DFT results

PBE run on TaNbC₂ [Ama2] finished: density of states within about 0.4 eV of the Fermi level = 0.728 states/eV per atom
r²SCAN run on SrCaNi₂O₄ [Pmmm] finished: magnetic moment = 0.00 μB/atom
PBEsol run on SnSb₂Se₂Te₂ [R3̄m], +0.8% (0001) biaxial strain finished: theoretical band gap = 0.00 eV
LDA run on Pb₂TiSnO₆ [P4/mmm] (remark: doubtful: it includes the strain energy of another functional's geometry) finished: formation energy = -2.13 eV/atom